Calculated properties

Formula	Symmetry	Case	Method	Remark	Pair binding energy (positive when binding is favorable) [eV]
ruthenium metal	P63/mmc	Ti-F complex (substitutional Ti and off-center substitutional F on two Ru sites), 96-site supercell, 3.58 Å apart, on lattice sites 4.27 Å apart, sharing 3 host neighbours, F beside 3 Ru	r²SCAN	this method missed its lab check on indium's pairs in Cu and Ag; may include binding to the vacancy beside F; the interaction reaches far, so further shells and periodic images may matter	-0.164